Computed values

r²SCAN gives Nb4Mo7Au6Si20 (I4/mmm, no. 139) a net moment of 0.0 μB per atom.
r²SCAN gives LuAl(BO3)2 (R-3, no. 148) a shear modulus of 98 GPa and a Young's modulus of 251 GPa.
r²SCAN gives TaO2F (P3121) a density of 6.44 g/cm³, an energy above competing phases of -41 meV/atom and a cohesive energy of 6.91 eV/atom.
the study of doping limits (r2SCAN, against HSE06's band edges) predicts that Sr2ZnGaAsO3 (P4/nmm, no. 129) has a p-type doping limit above the valence-band top of -1.01 eV and a n-type doping limit below the conduction-band bottom of 0.39 eV.